Computed values

Task: estimate the DFT (r2SCAN) result for an ordered substitutional alloy with Si occupying 1/8 of the Ge sites in germanium (Fd-3m) (neutral Ge7Si cell of symmetry P-43m).
Answer: mean lattice constant a (of the host's cell) 5.645 Å and volume change per Si atom (from the pure host) -3.4 Å³

Q: What does r2SCAN+rVV10 give for the reaction Si-CH3 + H2O → Si-OH + CH4 of one molecule with one Si-CH3 bond in Si22C22O33H66 supercell representing low-k OSG (SiCOH) with one terminal methyl per Si (at one 1.84 Å bond picked as typical, with the attacked Si bonded to 3 O and 1 C, and the leaving C to 3 H and 1 Si at angles of 111°, 111° and 111° to the bond, in the product) (remark: the glass is a bond-switching model)?
A: The Bader charge of the attacked Si is 3.27 e and the Bader charge of the molecule's O is -1.47 e.

Task: estimate the PBEsol on HSE06 geometries result for C on O's site in monoclinic ZrO2 (P21/c) (charge +2, spin 1, on the O site with 3 Zr at a mean 2.09 Å, about C1 symmetry, nucleus: O with 3 Zr at 2.04 to 2.14 Å, 2.71 Å from the atom with the most spin) (remark: this charge is never the stable one; the ground state is unsure).
Answer: isotropic ¹⁷O hyperfine coupling a -7.47 MHz, axial ¹⁷O hyperfine coupling b (A∥ = a + 2b) -4.31 MHz, quadrupole coupling eQVzz/h of ¹⁷O -0.48 MHz and net spin on the atom (in its Voronoi cell) 0.060 electrons

Task: estimate the PBEsol ΔSCF on r2SCAN+rVV10 geometries result for an O atom (bonded to Ru, and to Si of the surface) of intact adsorbed RuO4 on dried amorphous SiO2, with strained, exposed Si and 1.4 free OH per nm² (coverage 0.69 per nm²) (remark: its lab check passed, but had no case like this; one small patch, and a learned potential made the glass; the surface is metastable, as it has a lower form; less sure, as electrons probably drifted into a level that the hole pulls down).
Answer: core-level O 1s binding energy (from the vacuum level of the adsorbate-free surface, calibrated to one measured line) 538.54 eV and core-level O 1s binding-energy shift (relative to the substrate's own line) 0.36 eV

Q: What does rev-vdW-DF2 give for CO on N/Rh(111) at an N precoverage of 4.0 atoms/nm² (1.01 nm² cell) (remark: this method missed its lab check on clean surfaces)?
A: The adsorption energy (negative if bound) is -1.89 eV and the change in adsorption energy from the clean surface (positive if weaker) is 0.22 eV.

Q: What does r2SCAN+rVV10 give for a surface O atom (bonded to 3 In, and to Si of the adsorbate; 0.2 Å above the adsorbate-free surface's top heavy atom) beside reacted SiMe3Cl (split into C3H9Si (on O) and Cl (on In)) on bare bixbyite In2O3(111) (coverage 0.56 per nm²) (remark: other products may be lower)?
A: The shortest bond length O-In is 2.32 Å, the longest bond length O-In is 2.33 Å and the bond length O-Si (to the adsorbate) is 1.70 Å.

Q: What does detailed balance with unit sticking on r2SCAN+rVV10//rev-vdW-DF2 give for N2O(ads) on Ir(111) (remark: the same calculation in rev-vdW-DF2 missed its lab check on binding energies)?
A: The log10 of the desorption rate constant in s⁻¹ (200 °C) is 8.5, the log10 of the desorption rate constant in s⁻¹ (300 °C) is 9.8 and the log10 of the desorption rate constant in s⁻¹ (400 °C) is 10.7.

Q: What does DFT (PBEsol) give for interstitial H in TaSi2 (P6222) (remark: not checked against measurements)?
A: The formation energy relative to that of H's most stable site (extreme Ta-rich limit, where a native defect costs no energy) is 0.00 eV, the formation energy relative to that of H's most stable site (extreme Si-rich limit, where a native defect costs no energy) is 0.52 eV and the formation energy relative to that of H's most stable site (chemical potentials midway between their two extremes) is 0.00 eV.

Task: estimate the HSE06 on r2SCAN geometries result for Si3Ge (P-4m2) with Bi on 2.08% of the Si sites (7.5×10²⁰ cm⁻³) (ordered alloy, periodic array of neutral dopants, site beside 2 Si and 2 Ge, at the undoped r2SCAN lattice, site symmetry mm2, no spin-orbit coupling) (remark: not checked against measurements; another form is close in energy, and other methods may prefer it; the sampled k-points may miss some valleys).
Answer: Fermi level above the conduction band edge 0.336 eV

Q: What does DD-RSH-CAM give for an In_{Sb} center in orthorhombic antimony selenide (Pnma) (on the 4c site with 5 Se neighbours at a mean 2.84 Å) (remark: a charge may not be stable; a lower state may be missing)?
A: The transition level above valence band (0/-2) is 1.18 eV and the transition level below conduction band (0/-2) is 0.22 eV.

Task: estimate the DD-r2SCAN result for the Sc_{Hf}–H_{i} center in monoclinic hafnium oxide (net spin 1 μB at charge +1 and 0 μB at charge 0).
Answer: mass-weighted displacement ΔQ between the charge states (+1/0) 3.48 amu^½ Å and largest displacement of an atom between the charge states (+1/0) 0.17 Å

Q: What does DFT (PBEsol) give for the exchange of a host Si atom with a neighboring Si vacancy in lutetium monosilicide (Cmcm) (2.47 Å jump with fractional vector 0, 0.16, -0.5) (remark: not checked against measurements)?
A: The energy barrier is 0.72 eV.

Q: What does rev-vdW-DF2//r2SCAN+rVV10 give for the reaction Cl* + H* → HCl(g) (recombinative desorption) at the two atoms of one dimer (Ge-Cl and Ge-H) on hydrogen-covered Ge0.875Sn0.125 (001) surface with 2×1 periodicity, apart from the reaction site, with in-plane lattice constrained to germanium (ε = −1.9%) (2.56 nm² cell) (remark: r2SCAN+rVV10 missed its lab check on barriers; one random arrangement of the alloy)?
A: The activation barrier is 1.44 eV, the reverse barrier (from the adsorbed products) is 0.05 eV and the overall barrier (largest rise from any state to a later one, desorption included) is 1.55 eV.

Task: estimate the transition-state theory on optB88-vdW//r2SCAN+rVV10 (no better than guessing on published processes) result for the initial uptake of tricarbonyl(cycloheptatriene)molybdenum after the inhibitor butanal (100 Pa; a layer with a one-molecule gap in each cell wherever it stays) on clean TiN(100) versus amorphous SiO2 with a surface OH density of 4.1 per nm² (precursor at 10 Pa) (remark: r2SCAN+rVV10 missed its lab check on sticking probabilities; first steps on ideal surfaces, not a film's selectivity; one patch of a glass that a learned potential made; the limits are for a further step that takes 1 s or no time; the slab has a lower form; this approach missed its lab check on selectivity; uptake on SiO2 may be too low; uptake on TiN(100) is rough).
Answer: lower limit of log10 of the uptake rate on TiN(100) over that on SiO2 (150 °C) -21.8, lower limit of log10 of the uptake rate on TiN(100) over that on SiO2 (250 °C) -15.7, lower limit of log10 of the uptake rate on TiN(100) over that on SiO2 (350 °C) -13.3, upper limit of log10 of the uptake rate on TiN(100) over that on SiO2 (150 °C) -18.1, upper limit of log10 of the uptake rate on TiN(100) over that on SiO2 (250 °C) -12.0 and upper limit of log10 of the uptake rate on TiN(100) over that on SiO2 (350 °C) -8.2

Q: What does DD-PBE0 + transition-state theory with r2SCAN prefactors give for an O vacancy in amorphous Ga-Zn oxide (Ga:Zn = 1:5) (mean over samples) (remark: a learned potential made the glass; not checked against measurements)?
A: The log10 of the defect's diffusivity in cm²/s (charge +2, at 100 °C) is -22.0, the log10 of the defect's diffusivity in cm²/s (charge +2, at 200 °C) is -17.7, the log10 of the defect's diffusivity in cm²/s (charge +2, at 300 °C) is -14.8 and the log10 of the defect's diffusivity in cm²/s (charge +2, at 400 °C) is -12.8.

Q: What does PBE0-D3(BJ) give for gaseous CuCl(PMe3)?
A: The Cu-Cl distance (centre to ligand) is 2.079 Å, the Cu-P distance (centre to ligand) is 2.143 Å, the intrinsic atomic orbital charge on the central Cu is 0.47 e and the Bader charge on the central Cu is 0.38 e.

Task: estimate the LAK on r2SCAN geometries result for an O atom (bonded to 5 Zn; 3.56 Å from the defect) at interstitial H (charge +1; as a hydroxyl; nearest metals Zn at 2.4 Å, Zn at 2.5 Å, Zn at 2.5 Å, Zn at 2.6 Å and Zn at 2.7 Å) in amorphous InZnO_x (In/Zn = 1/5) (remark: such values missed their lab check; a learned potential made the glass; includes a lasting rearrangement of the glass).
Answer: quadrupole coupling C_Q of ¹⁷O 1.37 MHz

Task: estimate the B2GP-PLYP-D3(BJ)//ωB97X-D3(BJ) result for the gas-phase dissociative electron attachment e⁻ + MoOF2 → MoOF⁻ + F (remark: not checked against measurements).
Answer: thermochemical threshold energy at 0 K 4.26 eV

Task: estimate the hybrid DFT (HSE06) result for Ni interstitial within a freestanding 2H-WS2 monolayer (remark: the same atoms are lower as another defect; a hybrid suits the metal reservoir poorly; not checked against measurements).
Answer: formation energy when neutral (from fcc Ni) 7.55 eV

Q: What does rev-vdW-DF2 give for CH2C(CH2)CH2O(ads) on Ru(10-15) (remark: this method missed its lab check)?
A: The formation energy (against CH4(g), H2O(g) and H2(g)) is 2.31 eV.

Task: estimate the ωB97M-V//ωB97X-D3(BJ) result for the gas-phase unimolecular decomposition of the WF3Cl3 cation to WF2Cl3 + F⁺ (remark: not checked against measurements).
Answer: dissociation energy at 0 K 10.58 eV

Task: estimate the LAK on r2SCAN geometries result for a Zn atom (bonded to 4 O at 1.94 to 2.12 Å) in amorphous oxide with a metal composition of In:Ga:Zn = 5:1:6 (defect-free, quenched sample 2) (remark: such values missed their lab check; a learned potential made the glass; the sign means little, as η is near 1).
Answer: quadrupole coupling C_Q of ⁶⁷Zn 28.1 MHz

Task: estimate the DFT (r2SCAN) result for polar orthorhombic Hf0.5Zr0.5O2 (space group 29) with cation-site Sr at 6.25% and compensating O vacancies on 3.12% of the O sublattice ((111) film at 0% biaxial strain, one quasi-random Hf15Zr15Sr2O62 cell, single domain, axis 1 the long one and 3 along the polarization as counted from fluorite) (remark: not checked against measurements).
Answer: piezoelectric constant d33,f of a clamped film (along its normal) -4.15 pm/V

Task: estimate the HSE06 ΔSCF on r2SCAN+rVV10 geometries result for a surface Mg atom (bonded to 5 O, and to O of the adsorbate; 0.1 Å above the adsorbate-free surface's top heavy atom) beside intact adsorbed EtOH on bare MgO(100) (coverage 0.71 per nm²) (remark: its calibration, in a metal, may not carry over).
Answer: core-level Mg 2p3/2 binding energy (from the vacuum level of the adsorbate-free surface, calibrated to one measured line) 53.75 eV

Task: estimate the LAK on r2SCAN geometries result for an O atom (bonded to 3 Ga at 1.81 to 1.88 Å) in amorphous Ga2O3 (defect-free, quenched sample 3) (remark: such values missed their lab check; a learned potential made the glass).
Answer: quadrupole coupling C_Q of ¹⁷O 4.88 MHz

Task: estimate the a mean-field microkinetic model on rev-vdW-DF2 (worse than guessing on published processes) result for thermal ALD of TiAl on Al-terminated γ-TiAl(110) from Ti(C6H6)2, then Al(CH3CH(CH2)CH3)3 (doses: 10 Pa for 2 s then 100 Pa for 10 s, with 5 s purges) (remark: this model missed its lab check; the model has no sink for the precursor's carbon, so any that stays limits growth; saturation is unsure, as dense layers rebuild the surface; no growth of TiAl, with solid TiC favoured; that may be false, as this functional puts deposition too far uphill).
Answer: net Al growth per cycle (100 °C) 0.00 atoms/nm² and net Ti growth per cycle (100 °C) 0.00 atoms/nm²

Q: What does PBEsol on r2SCAN+rVV10 geometries give for a (10-10)-cut slab of B4 (wurtzite, P63mc) GaN with 6 cationic layers and vacuum on both sides (2×1 cell, with 1 H2O taken up on each face per 33 Å² cell) (remark: the same calculation in r2SCAN+rVV10 missed its lab check)?
A: The surface energy (mean of both faces, relative to the crystal and free H2O at 0 K) is 0.63 J/m2 and the energy change from the bare film (per H2O taken up, negative if favorable) is -2.347 eV.

Task: estimate the DFT (r2SCAN) result for an O atom (neighbours Ga at 1.85 Å (which has 3 O), Ga at 1.89 Å (4 O), In at 2.13 Å (6 O); 3.24 Å from the defect) at an O vacancy (charge +1; the missing O was bonded to 2 Ga and 1 Zn; nearest metals Ga at 2.3 Å, Zn at 2.7 Å, Ga at 3.2 Å, Ga at 3.3 Å and Zn at 3.5 Å) in InGaZnO4 with an amorphous structure (remark: a learned potential made the glass; this form is never the stable one in HSE06).
Answer: net s spin on the atom (in its PAW sphere) 0.005 electrons and net p spin on the atom (in its PAW sphere) 0.053 electrons

Task: estimate the r2SCAN+rVV10//rev-vdW-DF2 result for the surface reaction SiH2I2* → SiHI2* + H* on the Ni-terminated δ-Ni2Si(100) surface (axes b < a < c) (remark: the same calculation in rev-vdW-DF2 missed its lab check; an adsorbate has partly split; it probably has a faster way to split).
Answer: activation barrier from the adsorbed reactant 0.10 eV

Task: estimate the PBEsol + Boltzmann transport with a constant relaxation time result for WCoP (Pnma) (r2SCAN structure, axes b < a < c) (remark: the same calculation in r2SCAN missed its lab check on Hall coefficients for a constant mean free path; the mean Hall coefficient's sign depends on the scattering that is assumed; so anisotropic that a polycrystal's value can lie far from the mean).
Answer: ordinary weak-field Hall coefficient at 295 K (negative if electron-like) (field along a) 4.07 ×10⁻¹⁰ m³/C, ordinary weak-field Hall coefficient at 295 K (negative if electron-like) (field along b) -1.17 ×10⁻¹⁰ m³/C, ordinary weak-field Hall coefficient at 295 K (negative if electron-like) (field along c) 1.22 ×10⁻¹⁰ m³/C and ordinary weak-field Hall coefficient at 295 K (negative if electron-like) (averaged over directions) 1.38 ×10⁻¹⁰ m³/C

Q: What does B2GP-PLYP-D3(BJ)//ωB97X-D3(BJ) give for the gas-phase reaction e + AlH2(OSiH3) → AlH(OSiH3) + H⁺ + 2e (remark: not checked against measurements)?
A: The thermochemical threshold energy at 0 K is 17.08 eV.

Q: What does r2SCAN+rVV10 give for benzaldehyde adsorbed on bare Mo(110) (coverage 0.89 per nm², intact)?
A: The deformation energy of the surface is 0.36 eV, the deformation energy of the adsorbate is 2.40 eV, the interaction energy of the deformed adsorbate and surface is -7.43 eV and the nonlocal dispersion term of the adsorption energy is -0.83 eV.